Computed values

At the ωB97X-D3(BJ) level, the product complex of the gas-phase ligand exchange GeH4 + Al(N(CH3)2)3 → GeH3N(CH3)2 + AlH(N(CH3)2)2 (S = 0) shows a r(Al–H) for the bond made in the reaction of 1.60 Å and a bond order (Mayer) of the Al–H bond formed on going from reactants to products of 1.00.
At the RPBE//r²SCAN+rVV10 level, the reaction GaCl3(g) + H* → GaCl2* + HCl(g) (exchange with a surface group; the molecule's Cl atom bonds to the surface group's H atom, and the rest of the molecule stays on the surface) at a surface N atom on AlN(0001̄) covered with H (3/4-monolayer H on the top-layer atoms, 1.00 nm² in-plane cell) (remark: not checked against measurements) shows an overall reaction energy ΔE (isolated reactants → isolated products) of 0.39 eV.
According to DD-r²SCAN, B on C's site in 3C-SiC (F-43m) (net spin 1 μB at charge 0 and 0 μB at charge -1) (remark: such values missed their lab check) has a photon energy of vertical emission on electron capture at charge 0, if radiative of 1.33 eV, a vertical photoionisation energy for electron release from charge state -1 of 2.14 eV, a vertical emission energy for radiative hole capture at charge state -1 of 0.47 eV and a vertical optical ionization energy, hole to the valence band, initial charge state 0 of 1.27 eV.
At the PBEsol on HSE06 geometries level, a Si dangling bond (backed by three Si) with P in place of the Si (charge 0; 0.7 Å into the Si from the interface; nearest its centre are P at 0.0 Å, Si at 2.3 Å and Si at 2.3 Å) in a stack of Al2O3 on Si(001) (remark: atoms' shifts narrowly missed their lab check; one small model of the interface) shows an initial-state ΔBE(Si 2p) due to the defect (single atom, 3rd highest ΔBE of 3 site types 2.3 Å from defect center) of 0.22 eV, a defect-induced initial-state Si 2p binding-energy shift for one atom 2.3 Å from the defect center (2nd highest value among 3 site types at that distance) of 0.40 eV, an initial-state ΔBE(Si 2p) due to the defect (single atom, highest ΔBE of 3 site types 2.3 Å from defect center) of 0.50 eV, an initial-state Al 2p binding energy shift due to the defect, for a single atom 2.8 Å from the defect centre of -0.03 eV, an initial-state O 1s binding energy shift due to the defect, for a single atom 2.9 Å from the defect centre of -0.11 eV and an initial-state O 1s binding energy shift due to the defect, for a single atom 3.2 Å from the defect centre of -0.17 eV.
At the r²SCAN ΔSCF on r²SCAN+rVV10 geometries level, a surface Zr atom (bonded to 6 O, and to F of the adsorbate; 0.8 Å below the adsorbate-free surface's top heavy atom) beside intact adsorbed HF on bare monoclinic ZrO2(-111) (coverage 0.75 per nm²) (remark: its lab check passed, but had no case like this; at best metastable, as a reacted form is lower; less sure for a transition metal in a compound) shows a ΔEB(Zr 3d5/2) relative to the substrate line of 0.08 eV, an initial-state component of the Zr 3d5/2 binding energy shift with respect to the substrate line of -0.04 eV and a final-state component of the Zr 3d5/2 CLS (referenced to the substrate line) of 0.12 eV.
According to DD-RSH-CAM, Ce on Sr's site in Aurivillius-phase SrBi2Ta2O9 (Cmc21) (remark: a further charge may be stable; not checked against measurements) has a highest stable charge state of 2 e and a lowest charge state that is stable of 0.00 e.
According to PBEsol ΔSCF on r²SCAN geometries, Zn on Ga's site next to a vacancy of As in zinc-blende GaAs (F-43m) (charge +2, atom: As with 1 Zn at 2.38 Å and 3 Ga at 2.43 to 2.46 Å, 2.4 Å from the defect) (remark: such values missed their lab check; one k-point can split like atoms by about 0.3 eV) has an As 3d core-level shift relative to the perfect crystal of 0.20 eV.
According to DFT (r2SCAN), the polar Pca2₁ phase of HfO₂ with 6.25 cat.% Nd and compensating vacancies on 1.56% of O sites (ε = +2% (biaxial), (111) film, Hf₃₀Nd₂O₆₃ SQS supercell, uniform P reversal, spacer and polar layers trading places) (remark: not checked against measurements) has a total energy change on polarization reversal with the dopant configuration frozen of 11.2 meV per formula unit and a spontaneous polarization Ps (half the switched charge along c) of 38.2 μC/cm2.
According to DFT (r2SCAN), an In atom (bonded to 6 O; 3.83 Å from the defect) at an O vacancy (charge +2; the missing O was bonded to 2 In and 1 Ga; nearest metals Ga at 2.3 Å, In at 2.5 Å, In at 2.5 Å, Ga at 2.6 Å and In at 2.9 Å) in amorphous oxide of In and Ga in the atomic ratio 3:1 (remark: such values missed their lab check, which had only other elements; a learned potential made the glass) has a quadrupole coupling constant C_Q of ¹¹⁵In of 73 MHz and a quadrupole asymmetry parameter η of 0.67.
At the TASK level, C on Si's site near the interface of nitrided SiO2 on the polar faces of 4H-SiC (3.9 Å into the 4H-SiC from interface 2, the C face, (000-1), of 4H-SiC against nitrided SiO2, at a site bonded to 4 C) (remark: one site in one model; a metastable level in HSE06; the same calculation in HSE06 missed its lab check) shows a -1/-2 CTL referenced to the 4H-SiC VBM of 2.65 eV.
According to r²SCAN ΔSCF on r²SCAN+rVV10 geometries, a C atom (in C16H36MgN4; bonded to 3 H and C; C-C 1.50 Å; one of 2 alike) of reacted bis(N,N'-diisopropylacetamidinato)magnesium (turned into C16H36MgN4 (with H2 from the slab, on O)) on α-cristobalite SiO2(101) with 4.9 single silanols per nm² (coverage 0.61 per nm²) (remark: not checked against measurements; other products may be lower) has a core-level C 1s binding-energy shift (relative to C bonded to 3 H and C in gaseous Mg(iPr-amd)2, C-C 1.51 Å) of 1.11 eV, an initial-state part of the C 1s shift (relative to C bonded to 3 H and C in gaseous Mg(iPr-amd)2, C-C 1.51 Å) of 1.56 eV and a final-state (screening) part of the C 1s shift (relative to C bonded to 3 H and C in gaseous Mg(iPr-amd)2, C-C 1.51 Å) of -0.45 eV.
According to r²SCAN+rVV10//rev-vdW-DF2, the dissociation step H₂(a) → 2 H(a) over Rh(211) with an acac surface density of 2.2 nm⁻² (1.78 nm² cell, acac: acetylacetonate) (remark: not checked against measurements; it may split as it lands; the slab's lower magnetic state isn't used) has a surface reaction energy ΔE, each adsorbate in its own cell of -0.73 eV.
According to DFT (r2SCAN), Ni substituting for Al at the Σ9 (221)[1-10] symmetric tilt grain boundary in CsCl-type RuAl (substituting on the most compressed Al site, one solute atom per 0.80 nm²) (remark: not checked against measurements) has a solute binding energy relative to a substitutional site in bulk RuAl, negative if bound of -0.20 eV.
According to DD-PBE0 on HSE06 geometries, an indium–gold defect pair (In_{Si}–Au_{Si}) in c-Si (charge 0, spin 1, about C3v symmetry, nucleus: Si with 4 Si at 2.35 to 2.36 Å, 7.73 Å from the atom with the most spin, mean of 6 alike) (remark: the ground state is unsure; the isotropic part lacks core polarization) has a ²⁹Si isotropic hyperfine coupling constant of -2.65 MHz and an anisotropic ²⁹Si hyperfine constant b (A∥ = a + 2b) of -0.92 MHz.
At the r²SCAN+rVV10 level, one H2 molecule in a-HfAl₂O₅ (most stable site in a single supercell, center 1.88 Å from the nearest unperturbed host atom, shortest guest–host distance d(H–O) = 2.10 Å) (remark: not checked against measurements; a learned potential made the glass; for the intact gas, which may also react with the glass) shows an incorporation energy relative to the isolated gas species (negative if bound) of 0.54 eV and an E_sol(with ZPE) − E_sol(without ZPE) of 0.18 eV.
According to LAK on r²SCAN geometries, an H atom (neighbours Ga at 1.58 Å (which has 3 O); nearest O at 2.55 and 2.56 Å) at an O vacancy holding one H (charge +1; as H on metal; the missing O was bonded to 3 Ga; nearest metals Ga at 1.9 Å, Ga at 2.2 Å, Ga at 2.6 Å, Ga at 2.7 Å and Ga at 2.9 Å) in amorphous Ga₂O₃ (remark: such values missed their lab check, which had only other elements; a learned potential made the glass) has a NQCC C_Q for ²H of 0.073 MHz and a quadrupole asymmetry parameter η of 0.03.